Simulation summary

LDA run on Ca1 Co1 Si1(100) slab (space group P4/nmm), 13.5 Å thick film finished: calculated Eg = 0.00 eV
r²SCAN run on Ga1 In3 Se4 (space group Pm-3m) finished: calculated Eg = 0.00 eV
LDA run on Ag3 Ga2, (0001) film, approximately 11 Å thick finished: calculated Eg = 0.00 eV
GGA-PBEsol run on La4 Sr1 Te5(100) slab (space group I4/mmm), 4.5 Å thick film finished: calculated Eg = 0.00 eV
optB86b-vdW run on Mg1 O4 Ru1(001) slab (space group P2/c), 12.6 Å thick film finished: calculated Eg = 0.00 eV
HSE06 run on Cd4 Mg1 O5 (space group I4/mmm) finished: calculated Eg = 1.19 eV
HSE06 run on Bi2 Ca1 O4(010) slab (space group Fdd2), 6.0 Å thick film finished: calculated Eg = 3.54 eV
r²SCAN run on Ge3 Mo1 Zr4 (space group I4/mcm) finished: calculated Eg = 0.00 eV
HISS run on Hf4 Ru5 Y1 (space group P4/mmm) finished: calculated Eg = 0.00 eV
GGA-PBEsol run on Al3 Hf1 Sc1 Zr1 (space group Imm2) finished: calculated Eg = 0.00 eV
r²SCAN run on Co2 La2 Mg1(010) slab (space group Immm), 11.4 Å thick film finished: calculated Eg = 0.00 eV
r²SCAN+SOC run on Cu1 Pt1(001) slab (space group I41/amd), 20.9 Å thick film finished: calculated Eg = 0.00 eV
LDA run on Au1 Cl2 K1(100) slab (space group C2/m), 8.1 Å thick film finished: calculated Eg = 3.60 eV
OFR2 run on Al1 N1 O1 Zn1(100) slab (space group Pca21), 11.0 Å thick film finished: calculated Eg = 1.75 eV
HSE06 run on Pb4 Se3 Te1 (space group Fmmm) finished: calculated Eg = 0.69 eV
HSE06 run on Cr2 O6 Y1(11-20) slab (space group P-31m), 9.8 Å thick film finished: calculated Eg = 1.97 eV